DFT results

According to HSE06, trigonal HfLaO6Sb (P312) has a computed energy gap of 5.23 eV.
According to GGA-PBEsol, ScTiRu6B (P42/mmc) has a formation energy from the elements of -0.26 eV per atom.
At the MS2 level, Y3PbC (Pm-3m) (-0.8% biaxial strain in the (110) plane) shows a computed energy gap of 0.00 eV.
At the GGA-PBEsol level, rhombohedral Mg2Pt3Sc2 (R-3m) (-3% equibiaxial strain in (0001)) shows an electronic density of states near the Fermi level (within about 0.2 eV) of 0.504 states/eV per atom, a strain energy of 22.17 meV atom⁻¹ and a mean in-plane stress σ∥ (positive = tensile) of -6.526 GPa.
According to r2SCAN0, KAlS2 (C2) has a computed Eg (direct) of 5.458 eV.
According to HSE06, rhombohedral B2O6ScV (R-3) has a mass per unit volume of 3.741 g cm⁻³, an avg. NN distance rNN of 1.515 Å, a unit-cell edge length a of 4.682 Å, a c-axis lattice parameter of 14.97 Å and an average V-site bond length (6 nearest neighbors) of 2.030 Å.
Measurements on B2Ni3 (phase not stated) find a density of 7.5 g/cm³ (pycnometric). At the r²SCAN level, orthorhombic B2Ni3 (Immm) shows a unit-cell edge length a of 3.052 Å, a unit-cell parameter b of 4.407 Å, a c-axis lattice parameter of 6.249 Å, a mass per unit volume of 7.812 g cm⁻³, an avg. NN distance rNN of 1.968 Å and a distance from nickel to the closest atom in its first coordination shell of 2.018 Å.
At the GGA-PBEsol level, monoclinic C4HfMoNb2 (C2/m) (uniaxially strained by +0.75% along [001]) shows an electronic density of states near the Fermi level (within about 0.2 eV) of 0.416 states/eV per atom, a strain energy of 0.790 meV atom⁻¹ and a uniaxial stress (tension positive) of 3.104 GPa.